{"compound": "hexagonal La2O3", "system": "Mn_La center, charge -1, spin 5/2, about C3v symmetry, nucleus: La with 7 O at 2.37 to 2.82 Å, 3.91 Å from the atom with the most spin, mean of 6 alike", "method": "HSE06", "remark": "hardly checked against measurements for such a metal; the isotropic part lacks core polarization", "¹³⁹La A-tensor principal component (smallest in magnitude) [MHz]": 0.12, "¹³⁹La A-tensor principal component (intermediate in magnitude) [MHz]": 0.38, "largest-magnitude principal value of the HFC tensor A(¹³⁹La) [MHz]": 0.67}